According to DD-PBE0 on HSE06 geometries, a molybdenum-on-indium substitution complexed with a nitrogen-on-oxygen substitution (Mo_In–N_O) in bixbyite In2O3 (charge +1, spin 1/2, on the In site with 6 O at a mean 2.19 Å, about C1 symmetry, nucleus: In with 6 O at 2.12 to 2.27 Å, 3.4 Å from the atom with the most spin) (remark: the isotropic part lacks core polarization) has a Fermi contact hyperfine parameter a of ¹¹⁵In of 200 MHz and an anisotropic ¹¹⁵In hyperfine interaction constant b (A∥ = a + 2b) of 4.34 MHz.